Computed values

PBEsol run on H/Si(001)-(2×1) (fully covered apart from the reacting sites), band of the Ge-H stretch of GeH bonded to Ge and two Si (one mode per cell) at the reacting site after the step AsH3(g) → AsH2* + H* (at the two atoms of one dimer (bare Ge and bare Ge)), cell area 2.4 nm² (remark: the product may have lower forms) finished: d_avg of the bonds involved in the stretching mode = 1.547 angstrom